Calculated properties

The (101) surface of Mn2B in I4/mcm (4.8 Å film) was studied in BLYP (remark: doubtful), where its electronic density of states near the Fermi level (within about 0.2 eV) equals 1.329 states/eV per atom.
Within DFT (LDA), a sheet of ordered Sn$_{0.5}$Ge$_{0.5}$Se$_{2}$ in C2/m, #12 (2-layer slab) is found to have an electronic density of states near the Fermi level (within about 0.2 eV) of 0.150 states/eV per atom.
The (111) surface of antifluorite Be2B in Fm-3m (15.8 Å film) was studied in DFT-PBE, where its electronic density of states near the Fermi level (within about 0.2 eV) equals 0.321 states/eV per atom.
a (110)-oriented Ti$_{2}$TaWN$_{2}$ surface in P4mm, #99 (d$_{slab}$ = 6.5 Å) was studied in DFT-PBE, where its electronic density of states near the Fermi level (within about 0.2 eV) equals 0.799 states/eV per atom.
Co$_{2}$Ni in P-3m1, #164 was studied in vdW-DF2, where its electronic density of states near the Fermi level (within about 0.2 eV) equals 0.900 states/eV per atom, its average Fermi velocity equals 3.451 10⁵ m/s, its spin polarization near E$_{F}$ equals -67.85 % and its largest local spin magnetic moment μ$_{spin}$ equals 1.594 μ_B.
Within optB88-vdW, 3R-NbS2 in R3m is found to have an electronic density of states near the Fermi level (within about 0.2 eV) of 0.981 states/eV per atom and an average Fermi velocity of 2.102 10⁵ m/s.
rock-salt YSb in Fm-3m, #225 was studied in AM05, where its electronic density of states near the Fermi level (within about 0.2 eV) equals 0.150 states/eV per atom.
Within DFT (LDA), a (001) film of Ti$_{2}$Zn (approximately 11 Å thick) is found to have an electronic density of states near the Fermi level (within about 0.2 eV) of 1.382 states/eV per atom.
Within DFT-PBEsol, a (100)-oriented Pd$_{3}$Ag surface in I4/mmm, #139 (d$_{slab}$ = 5.8 Å) is found to have an electronic density of states near the Fermi level (within about 0.2 eV) of 1.274 states/eV per atom.
Within DFT-PBE, a (110)-oriented CoCuAl surface in F-43m, #216 (d$_{slab}$ = 9.8 Å) is found to have an electronic density of states near the Fermi level (within about 0.2 eV) of 1.005 states/eV per atom, a spin polarization near E$_{F}$ of -42.03 % and a largest local spin magnetic moment μ$_{spin}$ of 1.251 μ_B.
Within DFT (LDA), the (100) surface of CoNiSi4 in P4/nmm (5.6 Å film) is found to have an electronic density of states near the Fermi level (within about 0.2 eV) of 0.472 states/eV per atom.
a (100)-oriented ordered NiGe$_{0.5}$Si$_{0.5}$ surface in P2$_{1}$, #4 (d$_{slab}$ = 4.5 Å) was studied in DFT-PBE, where its electronic density of states near the Fermi level (within about 0.2 eV) equals 0.412 states/eV per atom.
Within DFT-PBE, the (110) surface of HfTiN2 in P4/mmm (4.4 Å film) is found to have an electronic density of states near the Fermi level (within about 0.2 eV) of 0.512 states/eV per atom.
The (100) surface of Hf4PtCd in C2/m (5.6 Å film) was studied in DFT-PBEsol, where its electronic density of states near the Fermi level (within about 0.2 eV) equals 2.054 states/eV per atom.
a (111)-oriented PdMg$_{3}$ surface in Pm-3m, #221 (d$_{slab}$ = 4.8 Å) was studied in DFT-PBEsol (remark: doubtful), where its electronic density of states near the Fermi level (within about 0.2 eV) equals 0.565 states/eV per atom.
Within DFT (LDA), the (110) surface of NiO in Fm-3m (7.2 Å film) (remark: doubtful) is found to have an electronic density of states near the Fermi level (within about 0.2 eV) of 1.006 states/eV per atom.
Within revPBE, Pt2GeSi in Pmn21 is found to have an electronic density of states near the Fermi level (within about 0.2 eV) of 0.228 states/eV per atom.
Within DFT-PBEsol, a (100)-oriented CuNiAl surface in I4mm, #107 (d$_{slab}$ = 7.4 Å) (remark: doubtful) is found to have an electronic density of states near the Fermi level (within about 0.2 eV) of 0.615 states/eV per atom.
Within DFT-PBEsol, a (001)-oriented Cu$_{2}$Zn surface in Cmcm, #63 (d$_{slab}$ = 7.4 Å) (remark: doubtful) is found to have an electronic density of states near the Fermi level (within about 0.2 eV) of 0.299 states/eV per atom.
Within DFT-PBE, a (11-20)-oriented CrMoCN surface in P3m1, #156 (d$_{slab}$ = 8.4 Å) (remark: doubtful) is found to have an electronic density of states near the Fermi level (within about 0.2 eV) of 0.535 states/eV per atom.
Within DFT-PBE, CuO in P4$_{2}$/mmc, #131 is found to have an electronic density of states near the Fermi level (within about 0.2 eV) of 0.547 states/eV per atom and an average Fermi velocity of 3.020 10⁵ m/s.
Within PBE+rVV10L, the (110) surface of Ta2RuCo in P4/mmm (8.5 Å film) is found to have an electronic density of states near the Fermi level (within about 0.2 eV) of 0.933 states/eV per atom.
a (110)-oriented MoAs surface in I4$_{1}$md, #109 (d$_{slab}$ = 7.1 Å) was studied in DFT-PBE, where its electronic density of states near the Fermi level (within about 0.2 eV) equals 0.957 states/eV per atom.
a (101)-oriented NiIn$_{2}$ surface in I4/mcm, #140 (d$_{slab}$ = 6.3 Å) was studied in DFT-PBE (remark: doubtful), where its electronic density of states near the Fermi level (within about 0.2 eV) equals 0.613 states/eV per atom.
Within DFT-PBEsol, Zr$_{2}$VN$_{3}$ in P-3m1, #164 (remark: doubtful) is found to have an electronic density of states near the Fermi level (within about 0.2 eV) of 0.500 states/eV per atom, a G$_{Hill}$ of 157.0 GPa, a Hill-averaged Young's modulus of 396.4 GPa, an elastic stiffness c11 of 463.0 GPa, an elastic stiffness c12 of 153.0 GPa and an elastic stiffness c13 of 207.1 GPa.
Within DFT-PBE, a (101) film of Hg (about 12 Å thick, with Zn for the outermost Hg) is found to have an electronic density of states near the Fermi level (within about 0.2 eV) of 0.244 states/eV per atom.
a (100)-oriented Ru$_{2}$Ir surface in Immm, #71 (d$_{slab}$ = 9.5 Å) was studied in DFT-r2SCAN, where its electronic density of states near the Fermi level (within about 0.2 eV) equals 1.241 states/eV per atom.
a (100)-oriented NbTiO$_{4}$ surface in Cmmm, #65 (d$_{slab}$ = 10.0 Å) was studied in DFT-PBE, where its electronic density of states near the Fermi level (within about 0.2 eV) equals 0.451 states/eV per atom.
a (101)-oriented KFe$_{2}$As$_{2}$ surface in I4/mmm, #139 (d$_{slab}$ = 3.6 Å) was studied in DFT-PBE, where its electronic density of states near the Fermi level (within about 0.2 eV) equals 0.625 states/eV per atom, its spin polarization near E$_{F}$ equals -72.78 % and its largest local spin magnetic moment μ$_{spin}$ equals 2.137 μ_B.
Within DFT-r2SCAN, the (010) surface of W2MoGe2Si4 in Imm2 (19.6 Å film) is found to have an electronic density of states near the Fermi level (within about 0.2 eV) of 0.381 states/eV per atom.
A (100) film of YMnAl (about 10 Å thick (on the ordered crystal's own axes), with Ga for the outermost Al) was studied in DFT-r2SCAN, where its electronic density of states near the Fermi level (within about 0.2 eV) equals 0.759 states/eV per atom, its spin polarization near E$_{F}$ equals -21.20 % and its largest local spin magnetic moment μ$_{spin}$ equals 3.824 μ_B.
a (001)-oriented TaSi$_{2}$ surface in I4/mmm, #139 (d$_{slab}$ = 16.3 Å) was studied in DFT-PBE, where its electronic density of states near the Fermi level (within about 0.2 eV) equals 0.299 states/eV per atom.